Simulation summary

TmNi2Ge2 (I4/mmm); r²SCAN; rms electron velocity at the Fermi level 5.04 10⁵ m/s; ωp,a 4.51 eV; intraband plasma frequency for b-axis polarisation 4.51 eV; ħω_p,c 5.94 eV